Calculated properties

tetragonal CS2 (No. 136), (001) biaxial strain, ε = +0.75%
functional: HSE06+D3
V/N: 31.2 A^3/atom

Ag3TlHfS4 (P-43m)
functional: BLYP
hole eff. mass (directional harmonic avg.): 0.928 mₑ
Hill-averaged shear modulus GH: 7.58 GPa
E_Hill: 20.71 GPa
elastic stiffness c11: 44.11 GPa
elastic stiffness c12: 16.68 GPa

monoclinic PtNb2Te6 (No. 12)
functional: r²SCAN+D3(BJ)
remark: doubtful: the k-mesh, or the interpolation on it, may be too coarse
N(E) within ~0.2 eV of EF: 0.497 states/eV per atom

rhombohedral Pb2Y2ZnW2O12 (No. 148), (0001) biaxial strain, ε = +0.5%
functional: PBEsol
V/N: 12.5 A^3/atom

rhombohedral ZnCl2 (No. 166)
functional: rev-vdW-DF2
density: 3.567 g/cm3
mean nearest-neighbour distance: 2.472 Å
lattice parameter along the a axis: 3.559 Å
cell parameter along the c axis: 17.35 Å
⟨d⟩ from the Zn site to its 6 NNs: 2.472 Å
measured: ZnCl2 (phase not stated): density = 2.9 g/cm³ (298 K)

cubic Y3SiN (No. 221), constrained to the Y3GeN lattice
functional: r²SCAN
N(E) within ~0.2 eV of EF: 0.537 states/eV per atom

monoclinic ordered Sc2S0.5Se2.5 (No. 12)
functional: N12
N(E) within ~0.2 eV of EF: 0.134 states/eV per atom

BeZnPb2As4 (P1)
functional: r²SCAN
V/N: 25.0 A^3/atom

triclinic ScSeO (No. 2)
functional: PBEsol
remark: doubtful: the k-mesh, or the interpolation on it, may be too coarse
Hill-averaged shear modulus GH: 33.37 GPa
E_Hill: 77.19 GPa

monoclinic YbRu2O4 (No. 10)
functional: r²SCAN
V/N: 12.4 A^3/atom

cubic GaSnBi2 (No. 225)
functional: HSE12s+SOC
remark: doubtful
avg. Fermi velocity vF: 9.351 10⁵ m/s

tetragonal SrCuF4 (No. 140)
functional: TASK
net spin moment: 0.17 μB per atom

tetragonal BiGa2AlN4 (No. 82)
functional: SevenNet-l3i5 (machine-learned potential)
remark: doubtful: the cell is unstable against strain in DFT
Hill-averaged shear modulus GH: 45.20 GPa
E_Hill: 123.2 GPa
elastic stiffness c11: 210.4 GPa
elastic stiffness c12: 125.1 GPa
elastic stiffness c13: 124.9 GPa
elastic stiffness c33: 182.7 GPa

rhombohedral LiRhSi2O6 (No. 146)
functional: GW (G0W0@HSE06)
calculated band-gap energy: 5.58 eV

orthorhombic AgCu4CoSn2 (No. 25), (010) biaxial strain, ε = -2%
functional: optPBE-vdW
remark: doubtful
N(E) within ~0.2 eV of EF: 0.606 states/eV per atom
spin polarization near the Fermi level: -34.15 %
largest local magnetic moment (spin contribution): 0.800 μ_B
E(ε) − E(0): 5.599 meV per atom

trigonal TiPt3S4Se4 (No. 156), at a pressure of 1 GPa
functional: LDA
N(E) within ~0.4 eV of EF: 0.306 states/eV per atom

hexagonal Ti2S (No. 194), constrained to the Ti2Se lattice
functional: r²SCAN
N(E) within ~0.2 eV of EF: 0.808 states/eV per atom
Hill-averaged shear modulus GH: 62.95 GPa
E_Hill: 153.4 GPa
elastic stiffness c11: 152.2 GPa
elastic stiffness c12: 56.15 GPa
elastic stiffness c13: 46.20 GPa

rhombohedral Sn4P5N3 (No. 146)
functional: PET-OMat-S (machine-learned potential)
formation energy from the elements: 0.17 eV atom⁻¹

HfNiGe (P-62m)
functional: PET-OMat-S (machine-learned potential)
lowest Γ-point phonon frequency excluding acoustic modes (imaginary reported as negative): 67.26 cm-1

monoclinic Ti5VC6 (No. 12)
functional: r²SCAN
spectral reflectance at 589 nm: 48.11 %
refractive index at 589 nm: 4.152
optical constant k at λ = 589 nm: 2.337
refractive index at 193 nm: 1.703
optical constant k at λ = 193 nm: 2.388

cubic Ba2HgMoO6 (No. 225)
functional: LDA
lowest Γ-point phonon frequency excluding acoustic modes (imaginary reported as negative): -145.9 cm-1
strong-absorption onset (α = 10 μm⁻¹): 3.318 eV
spectral reflectance at 589 nm: 23.77 %
refractive index at 589 nm: 2.893
optical constant k at λ = 589 nm: 0.156
refractive index at 193 nm: 2.106

MgZnO2 (P3m1), +3% uniaxial strain along [11-20], other dimensions held
functional: r²SCAN
remark: doubtful
hole eff. mass (directional harmonic avg.): 0.864 mₑ

hexagonal Au5Pt (No. 189)
functional: HSE06
N(E) within ~0.2 eV of EF: 0.270 states/eV per atom

chalcopyrite CdSiAs2, at a pressure of 1 GPa
functional: HSE06
ΔV/V: -1.391 %